Computed values

Compound	Symmetry	Functional	E$_{form}$ [eV per atom]
hexagonal AgSn	P6$_{3}$/mmc	DFT-LDA	0.04